{"compound": "isolated slab with 5 metal-atom layers built from bulk P21/c Hf₀.₅Zr₀.₅O₂ in the (111) orientation", "system": "ordering: alternating Hf/Zr planes, surface substitution: O → 2 F, substitutions per face per cell: 1, cell area: 49 Å²", "method": "r2SCAN+rVV10", "remark": "not checked against measurements", "in-plane surface stress τ in the direction of the 7.29 Å cell vector (positive in tension) [N/m]": 4.12, "transverse surface stress (90° to the 7.29 Å cell axis, tensile > 0) [N/m]": 2.35, "abs. shear surface stress (along the 7.29 Å cell axis) [N/m]": 0.79}